When a (010) slab of PbBiO₂F (P2₁/m, #11) (slab thickness = 7.7 Å) is calculated with GGA-PBEsol, the surface energy is 0.33 J/m2.
We ran LDA+U on a (001) slab of Ti₂GeO₆ (P4₂/mnm, #136) (slab thickness = 4.4 Å) (remark: doubtful: it includes the strain energy of another functional's geometry) and found that its surface energy is 2.72 J/m2.
We ran LDA on a (010) slab of Rb₂Cu₂ZrS₄ (C2/m, #12) (slab thickness = 3.8 Å) (remark: doubtful: it includes the strain energy of another functional's geometry) and found that its surface energy is 0.39 J/m2.
We ran GGA-PBEsol on the (100) surface of BaSc2As2 (I4/mmm) (6.6 Å film) and found that its surface energy is 1.09 J/m2.
When a (001) slab of ZnSi₂O₅ (Cmcm, #63) (slab thickness = 9.7 Å) is calculated with GGA-PBEsol, the surface energy is 0.88 J/m2.
When a (112̄0) slab of YScO₂ (R3̄m, #166) (slab thickness = 10.6 Å) is calculated with r²SCAN, the surface energy is 1.16 J/m2.
We ran mBEEF on a (001) slab of SrRhAs (P2₁3, #198) (slab thickness = 9.7 Å) (remark: doubtful: it includes the strain energy of another functional's geometry) and found that its surface energy is 1.03 J/m2.
We ran vdW-DF3-opt1 on a (110) slab of Cu₂ZnGeS₂Se₂ (Pmn2₁, #31) (slab thickness = 10.0 Å) (remark: doubtful: it includes the strain energy of another functional's geometry) and found that its surface energy is 0.41 J/m2.
When a (110) slab of TiNb (P4/nmm, #129) (slab thickness = 6.9 Å) is calculated with OFR2 (remark: doubtful: it includes the strain energy of another functional's geometry), the surface energy is 2.03 J/m2.
When the (11-20) surface of TaMoN2 (P-3m1) (5.7 Å film) is calculated with MACE-MPA-0 (machine-learned potential), the surface energy is 1.87 J/m2.
When the (010) surface of W4Mo2C3 (Cm) (13.5 Å film) is calculated with HSE06 (remark: doubtful: it includes the strain energy of another functional's geometry), the surface energy is 3.39 J/m2.
We ran PET-MAD-S 1.6 (machine-learned potential) on a (100) slab of silver(III) fluoride (Pnma, #62) (slab thickness = 8.6 Å) and found that its surface energy is 0.45 J/m2.
We ran HSE06 on a (110) slab of SrCa₃Zn₂ (P4mm, #99) (slab thickness = 5.3 Å) (remark: doubtful: it includes the strain energy of another functional's geometry) and found that its surface energy is 0.51 J/m2.
When the (100) surface of InPS2Se2 (C2) (11.8 Å film) is calculated with GGA-PBEsol, the surface energy is 0.30 J/m2.
We ran HSE06 on a (101̄0) slab of Y₃Ir₂NiAl₃ (P6̄2m, #189) (slab thickness = 6.0 Å) (remark: doubtful: it includes the strain energy of another functional's geometry) and found that its surface energy is 1.58 J/m2.
We ran PET-OMat-S (machine-learned potential) on a (010) slab of MgHg₄STe₄ (Imm2, #44) (slab thickness = 9.1 Å) and found that its surface energy is 0.11 J/m2.
When a (100) slab of MgCoZn₁₂ (C2/m, #12) (slab thickness = 10.4 Å) is calculated with GGA-PBEsol, the surface energy is 1.26 J/m2.
We ran HSE06 on a (110) slab of Sc₃Rh₂Al (P4/mmm, #123) (slab thickness = 4.6 Å) (remark: doubtful: it includes the strain energy of another functional's geometry) and found that its surface energy is 1.52 J/m2.
We ran r²SCAN+rVV10 on a (110) slab of BaY₂Ag₃ (P4/mmm, #123) (slab thickness = 10.5 Å) (remark: doubtful: it includes the strain energy of another functional's geometry) and found that its surface energy is 0.96 J/m2.
When a (101̄0) slab of VIrGa (P6̄2m, #189) (slab thickness = 18.6 Å) is calculated with HSE06 (remark: doubtful: it includes the strain energy of another functional's geometry), the surface energy is 2.65 J/m2.
We ran LDA on a (100) slab of Ti₄CoCu₃ (I4mm, #107) (slab thickness = 4.3 Å) (remark: doubtful: it includes the strain energy of another functional's geometry) and found that its surface energy is 2.00 J/m2.
When the (001) surface of Pd3AuZn (C2/c) (6.8 Å film) is calculated with SevenNet-0 (machine-learned potential), the surface energy is 1.15 J/m2.
When a (110) slab of Ti₄MnRh₃ (P4/mmm, #123) (slab thickness = 8.4 Å) is calculated with HSE06 (remark: doubtful: it includes the strain energy of another functional's geometry), the surface energy is 2.24 J/m2.
We ran LDA on the (001) surface of TlCl (Fm-3m) (12.7 Å film) (remark: doubtful: it includes the strain energy of another functional's geometry) and found that its surface energy is 0.13 J/m2.